crystal	space group	case	method	remark	result
intermetallic LaNb2Fe9	C2/m	Ta incorporated on the Nb sublattice (Ta_Nb), 1 in 6	BEEF-vdW	-	mean density of states in a window of roughly ±0.4 eV centred on EF 1.105 states/eV per atom; spin polarization near EF -18.27 %; total spin moment per cell 42.98 Bohr magnetons; largest local spin magnetic moment μ_spin 2.206 Bohr magnetons
intermetallic LaHg2Tl	Fm-3m	neutral La-on-Hg antisite defect (La_Hg), 32-atom cell	LDA	-	mean density of states in a window of roughly ±0.4 eV centred on EF 0.529 states/eV per atom
ordered Ta0.5Nb0.5Pt7	P4/mmm	-	PBEsol	-	mean density of states in a window of roughly ±0.4 eV centred on EF 0.886 states/eV per atom
Y2Fe3Si (yttrium iron silicide)	P63/mmc	Ti incorporated on the Y sublattice (Ti_Y), 1 in 12	PBEsol	doubtful	mean density of states in a window of roughly ±0.4 eV centred on EF 0.843 states/eV per atom; spin polarization near EF -18.66 %; total spin moment per cell 23.76 Bohr magnetons; largest local spin magnetic moment μ_spin 1.621 Bohr magnetons
CsCo3O6	C2/m	neutral O vacancy (site 1 of 2), 30-atom cell	r2SCAN	-	mean density of states in a window of roughly ±0.4 eV centred on EF 0.444 states/eV per atom; spin polarization near EF -69.06 %; total spin moment per cell 6 Bohr magnetons; largest local spin magnetic moment μ_spin 0.981 Bohr magnetons
CoFe	P4mm	Cu substituting for Co (site 3 of 4), 1 in 16	r2SCAN	-	mean density of states in a window of roughly ±0.4 eV centred on EF 0.471 states/eV per atom; spin polarization near EF -45.26 %; total spin moment per cell 72.59 Bohr magnetons; largest local spin magnetic moment μ_spin 2.952 Bohr magnetons
alpha-AuTi	-	Rh incorporated on the Au sublattice (Rh_Au), 1 in 16	r2SCAN+SOC	-	mean density of states in a window of roughly ±0.4 eV centred on EF 0.598 states/eV per atom
La2Pt3InGa4	P-4m2	neutral Pt interstitial, 30-atom cell	HSE06	-	mean density of states in a window of roughly ±0.4 eV centred on EF 0.408 states/eV per atom
intermetallic Sr2CaAu2	P4/mbm	neutral Sr-on-Ca antisite defect (Sr_Ca), 40-atom cell	PBEsol	-	mean density of states in a window of roughly ±0.4 eV centred on EF 0.579 states/eV per atom
intermetallic HfTa3	P4/mmm	-	PBEsol	-	mean density of states in a window of roughly ±0.4 eV centred on EF 1.455 states/eV per atom; GH 54.47 GPa; E_VRH 148.2 GPa; mixing enthalpy (reference states: Ta and Hf, both in space group Im-3m) 65.50 meV atom⁻¹; Poisson's ratio (Hill) 0.360; polycrystalline P-wave velocity 3.913 km/s
intermetallic Ca2PtAu	Amm2	Ni incorporated on the Pt sublattice (Ni_Pt), 1 in 6	PBEsol	-	mean density of states in a window of roughly ±0.4 eV centred on EF 0.401 states/eV per atom
Cu3Au-type Ir3Ti	-	-	MVS	-	mean density of states in a window of roughly ±0.4 eV centred on EF 0.596 states/eV per atom